At the DFT-r2SCAN level, YMn3Al9 (C2/m) shows a shear modulus of elasticity of 71.2 GPa, an elastic modulus of 170 GPa, a Poisson's ratio (μ) of 0.19, a density of 4.03 g/cm3, a bulk modulus B of 92.4 GPa and a universal anisotropy factor AU of 0.13.
According to r2SCAN+rVV10, KNbOCl4 (C2) has a density of states effective mass of holes of 13 m_e, an effective density of states at the valence band edge at 300 K of 1.1e+21 cm⁻³ and an energy spacing of the two uppermost valence bands of 0.00 eV.
At the DFT-r2SCAN level, Ca3Ir2Ge2 (Pbcm) shows a V/N of 21.5 Å^3/atom.
According to DFT-r2SCAN, Ni3Ga (P6_3/mmc) has a total magnetic moment per atom of 0.00 Bohr magnetons per atom. Experiment gives Ni3Ga (Pm-3m) a saturation moment per atom of 0.122 μB (doped with 1 at.% Fe; printed per Fe atom, magnetization).